the Bethe-Salpeter equation (on r²SCAN's bands, from HSE06's gap) run on PtY6I10 [P-1, #2], gap: HSE06 finished: energy of the lowest optically active exciton (with Eg from HSE06) = 1.04 eV
the Bethe-Salpeter equation (on r²SCAN's bands, from HSE06's gap) run on AsCl5 [Pmmn], gap: HSE06 finished: energy of the lowest optically active exciton (with Eg from HSE06) = 1.80 eV